Compound, Space group, Case, Method, Vacuum work function [eV], measured
YRu(211) surface, "Pm-3m, no. 221", -, DFT-r2SCAN, 3.33, -
Mn3SbN (manganese antimony nitride), "P-4m2, no. 115", (111) face, DFT-r2SCAN, 4.45, -
tetragonal NiZn(101) surface, -, non-spin-polarized, DFT-r2SCAN, 4.85, -
L12 Cu3Al, Pm-3m, (111) surface, DFT-r2SCAN, 4.86, -
ThRu2B2, Fddd, (111) surface, DFT-r2SCAN, 3.13, -
YB6 (yttrium hexaboride), "Pm-3m, no. 221", (111) face, DFT-r2SCAN, 4.17, YB6 (Pm-3m): work function 2.22 eV (thermionic emission)
LaRh3B(110) surface, "Pm-3m, no. 221", -, DFT-r2SCAN, 3.32, -
rock salt lanthanum antimonide(100) surface, "Fm-3m, no. 225", -, DFT-r2SCAN, 3.87, -